compound, symmetry, functional, result
RhPd3Si2, Pmc21, r2SCAN, 4d-projected local density of states at the Fermi level per eV per rhodium atom 0.45; 4d-projected local density of states at the Fermi level per eV per palladium atom 0.13; 3p-projected local density of states at the Fermi level per eV per silicon atom 0.19
Pd3Pt5, P4/mmm, r2SCAN, 4d-projected local density of states at the Fermi level per eV per palladium atom 1.47; 5d-projected local density of states at the Fermi level per eV per platinum atom 1.56
Zr3IrPd2, Cmmm, r2SCAN, 4d-projected local density of states at the Fermi level per eV per zirconium atom 1.21; 5d-projected local density of states at the Fermi level per eV per iridium atom 0.39; 4d-projected local density of states at the Fermi level per eV per palladium atom 0.31
YSc2HfRh4, R-3m, r2SCAN, 4d-projected local density of states at the Fermi level per eV per yttrium atom 0.41; 3d-projected local density of states at the Fermi level per eV per scandium atom 0.40; 5d-projected local density of states at the Fermi level per eV per hafnium atom 0.50; 4d-projected local density of states at the Fermi level per eV per rhodium atom 0.57
Y2Zn5Ga3, Ibam, r2SCAN, 4d-projected local density of states at the Fermi level per eV per yttrium atom 0.72; 3d-projected local density of states at the Fermi level per eV per zinc atom 0.012; 4s-projected local density of states at the Fermi level per eV per gallium atom 0.024; 4p-projected local density of states at the Fermi level per eV per gallium atom 0.30
Zr2Mn3Sn, P63/mmc, r2SCAN, 4d-projected local density of states at the Fermi level per eV per zirconium atom 0.61; 3d-projected local density of states at the Fermi level per eV per manganese atom 0.37; 5s-projected local density of states at the Fermi level per eV per tin atom 0.009; 5p-projected local density of states at the Fermi level per eV per tin atom 0.15
Co7Pd, Fm-3m, r2SCAN, 4d-projected local density of states at the Fermi level per eV per palladium atom 0.24; 3d-projected local density of states at the Fermi level per eV per cobalt atom 0.74
Ca2Ni5Zn5, Pmmm, r2SCAN, 3d-projected local density of states at the Fermi level per eV per calcium atom 0.29; 3d-projected local density of states at the Fermi level per eV per nickel atom 0.51; 3d-projected local density of states at the Fermi level per eV per zinc atom 0.011
Mo6Ni3IrN2, P21, r2SCAN, 4d-projected local density of states at the Fermi level per eV per molybdenum atom 0.66; 3d-projected local density of states at the Fermi level per eV per nickel atom 0.69; 5d-projected local density of states at the Fermi level per eV per iridium atom 0.75; 2p-projected local density of states at the Fermi level per eV per nitrogen atom 0.10
TiP2, Pnma, r2SCAN, 3d-projected local density of states at the Fermi level per eV per titanium atom 0.37; 3p-projected local density of states at the Fermi level per eV per phosphorus atom 0.073
V6GeSb, Pm-3, r2SCAN, 3d-projected local density of states at the Fermi level per eV per vanadium atom 1.22; 4s-projected local density of states at the Fermi level per eV per germanium atom 0.008; 4p-projected local density of states at the Fermi level per eV per germanium atom 0.083; 5s-projected local density of states at the Fermi level per eV per antimony atom 0.007; 5p-projected local density of states at the Fermi level per eV per antimony atom 0.086
Mg8Ir2Bi, Cm, r2SCAN, 5d-projected local density of states at the Fermi level per eV per iridium atom 0.35; 6s-projected local density of states at the Fermi level per eV per bismuth atom 0.024; 6p-projected local density of states at the Fermi level per eV per bismuth atom 0.30
BaMgAg2Zn2, P-3m1, r2SCAN, 5d-projected local density of states at the Fermi level per eV per barium atom 0.89; 4d-projected local density of states at the Fermi level per eV per silver atom 0.032; 3d-projected local density of states at the Fermi level per eV per zinc atom 0.005
BaTi2P2O, P4/mmm, r2SCAN, 5d-projected local density of states at the Fermi level per eV per barium atom 0.090; 3d-projected local density of states at the Fermi level per eV per titanium atom 0.42; 3p-projected local density of states at the Fermi level per eV per phosphorus atom 0.15; 2p-projected local density of states at the Fermi level per eV per oxygen atom 0.018
CaLa2Cu2Zn2Si4, Immm, r2SCAN, 3d-projected local density of states at the Fermi level per eV per calcium atom 0.40; 5d-projected local density of states at the Fermi level per eV per lanthanum atom 0.74; 4f-projected local density of states at the Fermi level per eV per lanthanum atom 0.069; 3d-projected local density of states at the Fermi level per eV per copper atom 0.084; 3d-projected local density of states at the Fermi level per eV per zinc atom 0.011; 3p-projected local density of states at the Fermi level per eV per silicon atom 0.27
La6PtP2S3, C2/m, r²SCAN+rVV10, 5d-projected local density of states at the Fermi level per eV per lanthanum atom 0.83; 4f-projected local density of states at the Fermi level per eV per lanthanum atom 0.090; 5d-projected local density of states at the Fermi level per eV per platinum atom 0.10; 3p-projected local density of states at the Fermi level per eV per phosphorus atom 0.080; 3p-projected local density of states at the Fermi level per eV per sulfur atom 0.062
Nb8C2N, C2/m, r2SCAN, 4d-projected local density of states at the Fermi level per eV per niobium atom 0.62; 2p-projected local density of states at the Fermi level per eV per carbon atom 0.081; 2p-projected local density of states at the Fermi level per eV per nitrogen atom 0.071
TiFe, Pm-3m, r2SCAN, 3d-projected local density of states at the Fermi level per eV per titanium atom 0.18; 3d-projected local density of states at the Fermi level per eV per iron atom 0.11
Ni12SiB5, Immm, r2SCAN, 3d-projected local density of states at the Fermi level per eV per nickel atom 0.55; 3p-projected local density of states at the Fermi level per eV per silicon atom 0.43; 2p-projected local density of states at the Fermi level per eV per boron atom 0.24
ZrPt3Zn2, P-3m1, r2SCAN, 4d-projected local density of states at the Fermi level per eV per zirconium atom 0.61; 5d-projected local density of states at the Fermi level per eV per platinum atom 0.20; 3d-projected local density of states at the Fermi level per eV per zinc atom 0.008
NbCoAl5, P4/mmm, r2SCAN, 4d-projected local density of states at the Fermi level per eV per niobium atom 1.13; 3d-projected local density of states at the Fermi level per eV per cobalt atom 0.46; 3p-projected local density of states at the Fermi level per eV per aluminum atom 0.21
LaMgCu2Ge2, P-3m1, r2SCAN, 5d-projected local density of states at the Fermi level per eV per lanthanum atom 0.60; 4f-projected local density of states at the Fermi level per eV per lanthanum atom 0.10; 3d-projected local density of states at the Fermi level per eV per copper atom 0.14; 4s-projected local density of states at the Fermi level per eV per germanium atom 0.017; 4p-projected local density of states at the Fermi level per eV per germanium atom 0.52
BiSnSe, Cm, r²SCAN+rVV10, 6s-projected local density of states at the Fermi level per eV per bismuth atom 0.001; 6p-projected local density of states at the Fermi level per eV per bismuth atom 0.027; 5s-projected local density of states at the Fermi level per eV per tin atom 0.003; 5p-projected local density of states at the Fermi level per eV per tin atom 0.008; 4p-projected local density of states at the Fermi level per eV per selenium atom 0.007
Rh6BSb2, C2/m, r2SCAN, 4d-projected local density of states at the Fermi level per eV per rhodium atom 0.99; 2p-projected local density of states at the Fermi level per eV per boron atom 0.011; 5s-projected local density of states at the Fermi level per eV per antimony atom 0.046; 5p-projected local density of states at the Fermi level per eV per antimony atom 0.063